Computed values

Task: estimate the HSE06 result for AgGaSO (space group P1) (P1 order with 60% unlike pairs) (remark: doubtful: it includes the strain energy of another functional's geometry).
Answer: energy relative to the I212121 ordering 1.653 meV per atom

Q: What does MACE-MPA-0 (machine-learned potential) give for MgSnCSe (space group Pmm2)?
A: The energy relative to the I212121 ordering is 33.51 meV per atom.